We ran DD-r2SCAN on N_B in h-BN [P6_3/mmc] (net spin 0 μB at charge +2 and 1 μB at charge +1) (remark: such values missed their lab check) and found that its vertical photoluminescence energy for electron capture at charge +2 is 5.54 eV, its vertical absorption energy for exciting an electron from the defect at charge +1 to the conduction band is 6.59 eV, its Eem for hole capture at q = +1 (vertical, if radiative) is 0.14 eV and its vertical excitation energy from the VBM to the defect level, initial charge state +2 is 1.19 eV.
We ran harmonic transition-state theory on optB88-vdW//rev-vdW-DF2 on the elementary step Si3H8* → SiH3SiHSiH3* + H* on the Si termination of tetragonal WSi2(112) at 14.5 nm⁻² F precoverage (1.24 nm² cell) (remark: the same calculation in rev-vdW-DF2 missed its lab check on clean surfaces' barriers; the layer has a lower arrangement that the search missed; the surface itself rearranges; counts from the reactant's rearranged layer; the top may be too high, as its layer is in a higher form than the reactant's; may include a further rebuilding of the surface) and found that its log10 of the probability of reaction per impinging gas molecule at 300 °C, provided the layer does not block it is -7.7.
When a single Ag adatom on Ru(0001) under 1.5% of biaxial compression is calculated with r2SCAN+rVV10 (remark: not checked against measurements; the program warned about an electronic state), the Ea for hopping along the fast-diffusion direction is 0.065 eV.
We ran HSE06 on C_O in cubic Dy2O3 and found that its shortest C–O separation, defect charge +6 is 1.39 Å and its displacement of C from the lattice site in charge state +6 is 2.65 Å.
We ran r2SCAN with HSE06 band edges on Nb on Mg's site in MgZn7Se8 [F-43m] (an ordered alloy) (remark: less sure for a partly filled d or f shell; a charge may not be stable; an unsure finite-size correction; the host's gap may be too narrow) and found that its (2+/3+) charge transition level above the VBM is 0.23 eV and its (2+/3+) charge transition level below the CBM is 2.27 eV.
When a C atom (bonded to H and 2 C) of intact adsorbed acetylacetone (enol) on OH-terminated m-HfO2(001) (7.6 bridging OH nm⁻²) (coverage 0.95 per nm²) is calculated with r2SCAN ΔSCF on r2SCAN+rVV10 geometries (remark: its lab check passed, but had no case like this; at best metastable, as a reacted form is lower), the C 1s binding energy (referenced to the vacuum level of the adsorbate-free surface, calibrated to one measured line) is 289.81 eV.
We ran r2SCAN on an O atom (neighbours Zn at 2.07 Å (which has 4 O), In at 2.10 Å (5 O), In at 2.27 Å (4 O), In at 2.29 Å (6 O); 1.7 Å from the defect) at an O vacancy (charge +2; the missing O was bonded to 2 In and 2 Zn; nearest metals In at 2.0 Å, In at 2.2 Å, Zn at 2.6 Å, Zn at 2.9 Å and Zn at 3.1 Å) in amorphous In-Ga-Zn-O (In:Ga:Zn = 3:1:1) (remark: such values missed their lab check; a learned potential made the glass; includes a lasting rearrangement of the glass) and found that its ¹⁷O quadrupolar coupling constant C_Q is 1.46 MHz and its asymmetry ηQ of the quadrupole coupling tensor is 0.68.
We ran HSE06 on an O atom (bonded to 3 Hf at 2.04 to 2.16 Å; 2.2 Å from the defect's centre; 4.5 Å into the amorphous HfO2 from the SiO2/HfO2 interface nearest the channel's lower face) at an O vacancy (charge 0; 4.5 Å into the amorphous HfO2 from the SiO2/HfO2 interface nearest the channel's upper face) in a stack of HfO2-on-SiO2 dielectric stack on the (001) surface of silicon (remark: one small model of the interface) and found that its ground-state intrinsic atomic orbital (IAO) charge on the oxygen atom is -0.77 e.
When the etch step *Ga + *OH + HF(g) + H2O(g) → *Ga-F + H2O(g) + H2O(g) (HF turning OH into H2O, with H2O as the proton's relay) on GaN(0001) with every outermost Ga singly capped (OH:H2O = 3:1) (1.05 nm² cell) is calculated with r2SCAN+rVV10 (remark: not checked against measurements; a barrierless path may exist; a higher saddle may lie on the way; a lower path may exist; other bonds change too; the polar slab has an unscreened field; the surface is metastable, as it has a lower form), the overall activation energy with desorption included, taken as the largest climb from any state to a later one is 1.18 eV.
When the gas-phase protolysis Ru(acac)2(CO)2 + HI → Ru(acac)I(CO)2 + Hacac (Hacac: acetylacetone (enol), acac: acetylacetonate) is calculated with PBE0-D3(BJ)//ωB97X-D3(BJ) (remark: the same calculation in ωB97M-V missed its lab check on transition metals' reaction enthalpies), the molar reaction enthalpy ΔrH at T = 298 K is 13.9 kJ/mol.
When SiO2(101)-supported Pd_2 (α-cristobalite phase, 2.4 –OSiMe3 and 2.4 –OH per nm² of surface) (unreacted with the surface) is calculated with HSE06+D3(BJ)//r2SCAN+rVV10 (remark: the same calculation in r2SCAN+rVV10 missed its lab check; may include a change of the surface itself; an atom lies within the surface; rests on an intact structure that is metastable against reacting with the surface), the total energy difference, heaped or upright configuration minus flat-lying configuration is 0.40 eV.
We ran r2SCAN on C_O near the a-Al2O3/a-In3GaZn2O8 interface (0.3 Å into the amorphous Al2O3 from interface 1) (remark: one site in one model; shallow levels aren't counted; includes a wider rearrangement of the stack) and found that its charge state stable throughout the band gap of amorphous In3GaZn2O8 is 6 e.